Calculated properties

With DFT-r2SCAN, we obtain for rhombohedral PtAg3 (11-20) (space group R-3m) (film thickness 7.0 Å) (remark: doubtful) an electronic DOS in a window of about ±0.2 eV centered on the Fermi energy of 0.402 states/eV per atom.

With DFT-HSE06, we obtain for trigonal InSnBi (space group P3m1) an electronic DOS in a window of about ±0.2 eV centered on the Fermi energy of 0.464 states/eV per atom and an average vF of 12.34 10⁵ m/s.

Calculations on tetragonal NbFeNi2 (space group I4/mmm) with HSEsol yield an electronic DOS in a window of about ±0.2 eV centered on the Fermi energy of 0.298 states/eV per atom, a spin polarization P close to the Fermi level of -22.26 % and a largest atomic spin magnetic moment of 2.831 μB.

With DFT-HSE06, we obtain for tetragonal Ta3Mo5 (100) (space group I4/mmm) (film thickness 4.5 Å) (remark: doubtful) an electronic DOS in a window of about ±0.2 eV centered on the Fermi energy of 0.957 states/eV per atom.

Calculations on tetragonal ScMnGe (001) (space group P4/nmm) (film thickness 13.4 Å) with optB86b-vdW yield an electronic DOS in a window of about ±0.2 eV centered on the Fermi energy of 0.557 states/eV per atom, a spin polarization P close to the Fermi level of -32.47 % and a largest atomic spin magnetic moment of 2.026 μB.

Calculations on the (11-20) surface of Ta7Mo (space group R-3m) (4.6 Å film) with DFT-HSE06 (remark: doubtful) yield an electronic DOS in a window of about ±0.2 eV centered on the Fermi energy of 1.038 states/eV per atom.

Calculations on the (101) surface of La4YSn3 (space group I4/mcm) (13.9 Å film) with HISS yield an electronic DOS in a window of about ±0.2 eV centered on the Fermi energy of 0.811 states/eV per atom.

With SOGGA, we obtain for monoclinic Mn2Fe (space group C2/m) an electronic DOS in a window of about ±0.2 eV centered on the Fermi energy of 1.137 states/eV per atom.